First-principles data

substitutional zinc on an copper site in a-Cu50Ta50, averaged over sites by PBEsol on r2SCAN geometries (remark: not checked against measurements; a learned potential made the glass; only 2 sites gave a value; sites were chosen for an easy hop of the host's atom) -> binding energy to a neighboring Cu vacancy (positive = attractive) 0.07 eV, hopping barrier to a neighbouring vacant Cu site 0.59 eV